1. Pt3Ga (Pm-3m), on the lattice of Pt3Sn: GGA-PBEsol near-Fermi-level density of states (DOS, window half-width ≈ 0.2 eV) 0.739 states/eV per atom, average band velocity magnitude at E_F 3.237 10⁵ m/s
2. AgLaPtAu (R3m, no. 160): BEEF-vdW near-Fermi-level density of states (DOS, window half-width ≈ 0.2 eV) 0.330 states/eV per atom, average band velocity magnitude at E_F 6.459 10⁵ m/s
3. rhodium aluminide (RhAl) (P4/mmm, no. 123), lattice fixed to that of AgAl: HSE03 near-Fermi-level density of states (DOS, window half-width ≈ 0.2 eV) 0.380 states/eV per atom, average band velocity magnitude at E_F 8.415 10⁵ m/s
4. Ta2Se (P4/nmm, no. 129), +3% equibiaxial strain in (001): HISS near-Fermi-level density of states (DOS, window half-width ≈ 0.2 eV) 0.448 states/eV per atom
5. NbNi3 (P63/mmc): r²SCAN near-Fermi-level density of states (DOS, window half-width ≈ 0.2 eV) 0.534 states/eV per atom
6. La2AuZnSi2 (P-6m2, no. 187): AM05 near-Fermi-level density of states (DOS, window half-width ≈ 0.2 eV) 0.852 states/eV per atom
7. Lu6AlGaN2 (Fm-3m, no. 225): GGA-PBEsol near-Fermi-level density of states (DOS, window half-width ≈ 0.2 eV) 0.358 states/eV per atom, Voigt–Reuss–Hill shear modulus 80.65 GPa, E_Hill 193.3 GPa, C11 233.1 GPa, C12 43.61 GPa, C44 72.41 GPa
8. CoMoN2 (P63mc, no. 186): LDA near-Fermi-level density of states (DOS, window half-width ≈ 0.2 eV) 0.715 states/eV per atom, spin polarization near the Fermi level -27.52 %, highest spin moment of any atom 0.590 μ_B
9. Sn2Ge3C (P3m1, no. 156): MS0 near-Fermi-level density of states (DOS, window half-width ≈ 0.2 eV) 0.100 states/eV per atom
10. ScTaAl4 (F-43m, no. 216): rev-vdW-DF2 near-Fermi-level density of states (DOS, window half-width ≈ 0.2 eV) 0.274 states/eV per atom
11. GeSiCSn (P3m1, no. 156), at p = 15 GPa: GGA-PBEsol near-Fermi-level density of states (DOS, window half-width ≈ 0.2 eV) 0.073 states/eV per atom
12. ZrTiSi (P4/nmm): WC near-Fermi-level density of states (DOS, window half-width ≈ 0.2 eV) 0.879 states/eV per atom
13. ScIrNiIn (F-43m, no. 216): r²SCAN near-Fermi-level density of states (DOS, window half-width ≈ 0.2 eV) 0.588 states/eV per atom, average band velocity magnitude at E_F 4.818 10⁵ m/s, free-carrier plasma energy averaged over all directions 5.270 eV, product of resistivity and electron mean free path, averaged over directions 10.06 10⁻¹⁶ Ω m²
14. ScPd2Ag (P4/mmm, no. 123), lattice fixed to that of ScPd2Cu: WC near-Fermi-level density of states (DOS, window half-width ≈ 0.2 eV) 0.262 states/eV per atom, average band velocity magnitude at E_F 2.828 10⁵ m/s
15. BaMgPt2In (I-4m2, no. 119): LDA near-Fermi-level density of states (DOS, window half-width ≈ 0.2 eV) 0.463 states/eV per atom
16. triiron silicide (Fe3Si) (Fm-3m, no. 225): HISS near-Fermi-level density of states (DOS, window half-width ≈ 0.2 eV) 0.656 states/eV per atom, spin polarization near the Fermi level -69.23 %, highest spin moment of any atom 3.051 μ_B; vs experiment: ordered moment 2.3 μB (D03, for Fe, B site, approximate, neutron diffraction)